At the r²SCAN level, indium-site manganese in cubic InAl3P4 (P-43m, #215) (atomically ordered alloy) shows a QTAIM charge of the Mn atom with the defect in the +1 charge state of 0.99 e, a QTAIM charge of the Mn atom with the defect in the 0 charge state of 1.02 e and a QTAIM charge of the Mn atom with the defect in the -1 charge state of 1.01 e.